DFT (PBEsol) gives the neutral yttrium vacancy in Ba3YSb3 (C2/c) (28-atom host supercell, chemical potentials taken from the elemental phases) an E_form of 3.97 eV.